Simulation summary

| Formula | Case | Theory | Remark | Electric quadrupole interaction constant C_Q(⁶⁷Zn) [MHz] | Quadrupolar asymmetry parameter ηQ |
|---|---|---|---|---|---|
| low-density a-InGaZnO₄ model with ρ = 5.24 g·cm⁻³ | Zn atom (bonded to 5 O; 3.95 Å from the defect) at an O vacancy holding one H (charge -1; as H on metal; the missing O was bonded to 2 In, 1 Ga and 1 Zn; nearest metals Zn at 1.8 Å, Ga at 1.9 Å, In at 2.0 Å, In at 2.6 Å and In at 3.8 Å) | r2SCAN | such values missed their lab check; a learned potential made the glass; it may ionize in a larger cell; metals trap two of the electrons, and in HSE06 such forms are almost never as stable as charge +1 | 8.8 | 0.38 |